wurtzite CoO(0001) with 5.7 bridging OH per nm² (a model of native cobalt oxide), reaction C5H7O2* + H* → Hacac at a full inhibitor layer of acetylacetone (enol) (bound by Hacac + OH* → C5H7O2* + H2O; 2.8 per nm²), surface cell area 1.40 nm² by rev-vdW-DF2//r2SCAN+rVV10 (remark: r2SCAN+rVV10 missed its lab check on layers' densities and losses; this method nearly closes the oxide's gap) => activation energy (E$_{act}$) 1.35 eV, reaction energy excluding product desorption 0.92 eV, ΔE$_{rxn}$ to the separated products 1.87 eV, gaseous product desorption energy 0.95 eV